{"compound": "SiSn", "space_group": "P63mc", "system": "-1.5% biaxial strain in the (0001) plane", "method": "r²SCAN+D3(BJ)+SOC", "atomic volume [Å^3/atom]": 26.2}
{"compound": "K2LaBiSe4 (potassium lanthanum bismuth selenide)", "space_group": "P2/m", "method": "vdW-DF3-opt1", "computed electronic band gap [eV]": 1.84}
{"compound": "Cu-Sn-Bi compound CuSnBi", "space_group": "P63mc", "system": "P = 4 GPa", "method": "r²SCAN-L", "DOS within ~0.2 eV of EF [states/eV per atom]": 0.429}
{"compound": "Y-Ru-Ni compound Y4RuNi3", "space_group": "P4/mmm", "method": "r2SCAN", "ΔHf [eV per atom]": -0.35}